Formula  Case  Theory  Remark  Transition level above valence band of amorphous In2O3 (+1/0) [eV]
In_Hf defect near the interface between amorphous HfO$_2$ and the amorphous In$_2$O$_3$ beneath it  1.3 Å into the amorphous HfO2 from interface 1, at a site bonded to 6 O  TASK  one site in one model; a metastable level in HSE06; involves a charge at which the stack's own anions bond to each other; not converged with the cell's size; the same calculation in HSE06 missed its lab check  0.89